Simulation summary

compound	system	theory	distance from the Fe atom to its nearest neighbour, Sb (charge 0) [Å]	displacement of the Fe atom from the lattice site (charge 0) [Å]	distance from the Fe atom to its nearest neighbour, Sb (charge -1) [Å]	displacement of the Fe atom from the lattice site (charge -1) [Å]
GaSb (gallium antimonide)	$\mathrm{Fe_{Ga}}$ center	DD-RSH-CAM	2.66	0.11	2.66	0.08